{"compound": "(100) HfF4 surface", "system": "reaction Hf* + 4 F* + PEt3(g) → Hf vacancy + HfF4(PEt3)(g) at a top Hf atom (originally bonded to 6 F), cell area 1.52 nm²", "method": "HSE06-D3(BJ)//r2SCAN+rVV10", "remark": "not checked against measurements", "overall energy of reaction per atom etched [eV]": 2.18}
{"compound": "single H atom inserted into amorphous WN", "system": "in one cell, at the highest saddle of the easiest endless path, with nearby atoms W 1.76, W 1.79, W 1.84, N 2.00 Å away, without zero-point energy", "method": "r²SCAN", "remark": "not checked against measurements; for H in metallic glasses such barriers are mostly above the measured ones; a learned potential made the glass", "permeation activation energy (per atom, referenced to gas-phase H2) [eV]": 1.53, "diffusion barrier [eV]": 1.91}